ordered Zr<sub>0.25</sub>Ti<sub>0.75</sub>Si (Pmmm) / GGA-PBEsol / average volume per atom 15 A^3/atom